Computed values

Formula; Space group; Functional; Volume [Å^3/atom]
orthorhombic TiCuSr2S5; Cmc21, orthorhombic; r²SCAN; 21.5
monoclinic V2Cl3F; C2/m, monoclinic; r²SCAN+U+rVV10; 21.1
triclinic Fe2MgLaO6; P1, triclinic; r²SCAN+U; 11.1
orthorhombic Al5Ag4Ca2; Immm, orthorhombic; r²SCAN; 20.3
KTl2CeOF5; I4mm; r²SCAN; 20.9
monoclinic CoCuRb2Cl6; C2/m, monoclinic; r²SCAN+U; 24.3
EuPd2As2; I4/mmm; r²SCAN; 19.3
tetragonal Al2CuRh4Sc; P4/mmm, tetragonal; r²SCAN; 13.8